Computed values

Si-Si oxidation step for Si in NH3/H2O2/H2O solution (cluster model: SiH(SiH3)(OH)-SiH3), 3 further explicit waters, etchant at 1 mol/L, its parts already together, multistep oxidation by LC-ωPBE-D3(BJ)/SMD//B3LYP-D4 (remark: this method missed its lab check) → complexation free energy at 25 °C (reactant complex minus separated reactants) 18.8 kJ mol⁻¹, G(TS1) − G(separated reactants) for Si–O bond formation with H transfer at 25 °C 40.5 kJ mol⁻¹, G(adduct intermediate) − G(separated reactants) at 25 °C 28.2 kJ mol⁻¹, free energy of the second transition state (Si–O bond forming, Si–Si and O–O bonds breaking, hydrogen transfer) with respect to the isolated reactants at 25 °C 68.5 kJ mol⁻¹, Gibbs free energy of the product complex relative to the separated reactants at 25 °C -496.9 kJ mol⁻¹
aqueous WO2(OH)-OWO2OH + Cl⁻ reaction (W–O cleavage, WO3 cluster model), 3 further explicit waters, etchant at 1 mol/L, a path on which the metal first binds the new group by ωB97M-V/C-PCM//B3LYP-D4 (remark: this method missed its lab check; includes the metal's uptake of water; the metal may hold too few waters; forms with a further bridge, which can be much lower, were left out) → complexation free energy at 25 °C (reactant complex minus separated reactants) -68.3 kJ mol⁻¹, ΔG of TS1 for W-Cl bond formation at 25 °C with respect to the separate reactants -77.0 kJ mol⁻¹, relative Gibbs energy ΔG of the intermediate (bond uncleaved, incoming non-water group bound to the metal, 25 °C, separated reactants as zero) -94.1 kJ mol⁻¹, Gibbs free energy of the product complex relative to the separated reactants at 25 °C -37.7 kJ mol⁻¹
reaction of the OH⁻ anion with Zr(OH)3–OZr(OH)3 (model compound for ZrO2) that cleaves the Zr–O linkage in water, no further explicit waters, etchant at 1 mol/L, hydrolysis by ωB97M-V/C-PCM//B3LYP-D4 (remark: this method missed its lab check; includes the metal's uptake of water; the metal may hold too few waters; with so few waters the separated reactants lie too high, so the etchant seems too reactive; forms with a further bridge, which can be much lower, were left out) → complexation free energy at 25 °C (reactant complex minus separated reactants) -142.7 kJ mol⁻¹, Gibbs free energy of activation for Zr–O bond cleavage at 25 °C relative to the separated reactants -51.5 kJ mol⁻¹, Gibbs free energy of the product complex relative to the separated reactants at 25 °C -35.3 kJ mol⁻¹
H3O⁺-mediated Si–N hydrolysis in the SiN_x cluster model SiF3-NHSi(NH2)3 in aqueous acid, 3 further explicit waters, etchant at 1 mol/L, associative path by PBE0-D3(BJ)/SMD//B3LYP-D4 (remark: this method missed its lab check) → complexation free energy at 25 °C (reactant complex minus separated reactants) -15.1 kJ mol⁻¹, ΔG of TS1 for Si-O bond formation at 25 °C with respect to the separate reactants -4.3 kJ mol⁻¹, Gibbs free energy of the first intermediate (adduct) relative to the separated reactants at 25 °C -27.3 kJ mol⁻¹, relative Gibbs energy of the adduct INT2 (25 °C, separated reactants as zero) -42.9 kJ mol⁻¹, Gibbs free energy change at 25 °C from the isolated reactants to the third transition state (transfer of hydrogen) -17.5 kJ mol⁻¹, Gibbs energy ΔG at 25 °C of the third intermediate (an adduct) referenced to infinitely separated reactants -37.5 kJ mol⁻¹